{"compound": "Zn2Ag3F7", "space_group": "#139", "system": "at 16 GPa", "method": "LMBJ", "calculated band gap [eV]": 4.03}
{"compound": "Ga4Ca3Si2", "space_group": "#12", "system": "+2% uniaxial strain along [100], other dimensions held", "method": "r2SCAN meta-GGA", "calculated band gap [eV]": 0.00}